crystal & space group & case & theory & remark & IP [eV] \\
\hline
Sn₃S₂Se₄ & Cm, no. 8 & isolated sheet, 1 layer & PBE+D3(BJ) & doubtful & 5.94 \\
1T-HfSe2 & P-3m1 & sheet, 4 layers & r2SCAN+rVV10 & - & 5.88 \\